Simulation summary

## Li2CaSn (Fm-3m)
r²SCAN+rVV10 results
plasmonic FOM (−Re ε/Im ε) at 555 nm: 0.00
reflectance R at λ = 555 nm: 44 %
luminous transmittance in daylight (10 nm film): 28 %
difference in reflectivity between polarization directions at a wavelength of 555 nm: 0 points

## Mg2SrN2 (P6_3/mmc)
r²SCAN+rVV10 results
effective hole mass mh* along the direction of largest mass: 3.18 m_e
splitting between the top two valence bands at the VBM: 0.09 eV
minimum energy separation to the next conduction band for states near the CBM: 0.40 eV
minimum splitting between the top two valence bands near the VBM: 0.00 eV
energy of the lowest opposite-spin conduction state above the conduction band minimum: 0.00 eV
absolute VBM offset between spin channels: 0.00 eV

## Be2Li4GeSi (P-6m2)
DFT (r2SCAN) results
volume: 14.1 Å³/atom

## Cd3SCl4 (P3m1)
hybrid DFT (HSE06) results
theoretical bandgap: 2.96 eV

## tetragonal antiperovskite lithium hydroxychloride
vdW-DF-cx results
heat of formation: -1.73 eV/atom

## Mn3GeS4 (I4/mmm)
r²SCAN+rVV10 results
effective hole mass mh* along the direction of largest mass: 7.54 m_e
splitting between the top two valence bands at the VBM: 1.32 eV
minimum energy separation to the next conduction band for states near the CBM: 0.01 eV
minimum splitting between the top two valence bands near the VBM: 1.21 eV

## Cu2BaAs4 (I4/mmm)
DFT (r2SCAN) results
heat of formation: -0.40 eV/atom

## TlRb3Cl4 (P4/mmm)
r²SCAN+rVV10 results
heat of formation: -2.01 eV/atom

## Th2K2P3F (P-6m2)
DFT (r2SCAN) results
static relative permittivity: 21.6

## RhCa2RbH8 (P-3m1)
hybrid DFT (HSE06) results
theoretical bandgap: 3.04 eV

## Cd2Pt2La (I4/mmm)
DFT (PBEsol) results
volume: 21.3 Å³/atom

## AuKS2 (P4/mbm)
r²SCAN+rVV10 with independent particles and HSE06's gap, at 589 nm results
double refraction at 589 nm (if that is longer than the direct-gap wavelength): 0.925
index of refraction at λ = 589 nm (if hν is below the direct bandgap): 2.87

## Au4SrCs (P6/mmm)
DFT (r2SCAN) results
resistivity ρ at 300 K: 20.2 micro-ohm cm

## TlSrAs (Pnma)
r²SCAN+rVV10 results
E_compound − E_competing phases: 57 meV atom⁻¹

## NaKB2O4 (R3)
DFT (PBEsol) results
volume: 12.7 Å³/atom

## Th2BeO4Se (Pbcm)
hybrid DFT (HSE06) results
theoretical bandgap: 4.19 eV

## calcium magnesium nitride (CaMg2N2) (P-3m1)
DFT (r2SCAN) results
heat of formation: -0.97 eV/atom

## Be4NiTi (P-6m2)
DFT (r2SCAN) results
electrical resistivity due to phonon scattering at room temperature in the direction of highest conductivity, calculated with r²SCAN: 15.62 micro-ohm cm
resistivity anisotropy ρ_max/ρ_min (r2SCAN): 2.91
phonon contribution to the resistivity at 77 K (Ziman formula, r2SCAN meta-GGA): 3.03 micro-ohm cm
temperature coefficient of resistivity (TCR) due to electron-phonon scattering at room temperature: 0.42 % per K
r2SCAN Drude scattering time τ at room temperature: 10.1 fs
Drude plasma frequency calculated with r2SCAN: 4.17 eV

## NiBa2Se (Cmcm)
DFT (r2SCAN) results
volume: 34.7 Å³/atom

## CuHfLiP2 (P3m1)
DFT-LDA results
theoretical bandgap: 0.00 eV

## Ru2YbAs2 (I4/mmm)
phonons alone in PBEsol, at 300 K results
electron λ_mfp(300 K): 10.0 nm

## CdSr2O2Cl2 (C2/m)
hybrid DFT (HSE06) results
theoretical bandgap: 4.75 eV

## In2BaCl6 (R-3)
DFT (PBEsol) results
magnetization M: 0.00 Bohr magnetons per atom

## hafnium dinitride (HfN2) (I4/mcm)
time-dependent LDA results
TDDFT principal electron energy-loss peak position: 26.2 eV

## AuCu3-type Ga3Lu
DFT (r2SCAN) results
magnetization M: 0.00 Bohr magnetons per atom

## InGa3O6 (R3)
hybrid DFT (HSE06) results
theoretical bandgap: 3.97 eV
expt.: (In0.25Ga0.75)2O3 (alloy): band gap = 4.55 eV (PLD film)

## BaInSn4 (P6/mmm)
DFT (r2SCAN) results
volume: 30.5 Å³/atom

## CsRuIrAs2 (I-4m2)
DFT (r2SCAN) results
ρel-ph (T = 300 K, lowest-resistivity direction): 17.19 micro-ohm cm
ratio of the largest to the smallest principal resistivity: 60.94
phonon contribution to the resistivity at 77 K (Ziman formula, r2SCAN meta-GGA): 4.41 micro-ohm cm
phonon-limited (1/ρ)(dρ/dT) at room temperature from r2SCAN: 0.36 % per K
r2SCAN Drude scattering time τ at room temperature: 26.6 fs
Drude plasma frequency calculated with r2SCAN: 2.68 eV

## Rb2KO(NO2) (I4cm)
r²SCAN+rVV10 results
heat of formation: -1.09 eV/atom

## rhenium nitride tetrachloride (ReNCl4) (I4)
r²SCAN+rVV10 results
volume: 22.5 Å³/atom

## lithium metaborate (LiBO2) (Pna2_1)
DFT (PBEsol) results
heat of formation: -2.47 eV/atom
expt.: LiBO2 (P21/c): formation enthalpy = -246 kcal/mol (polycrystal, 298 K, solution calorimetry)

## SnGeF4 (P21)
hybrid DFT (HSE06) results
theoretical lowest direct bandgap: 5.29 eV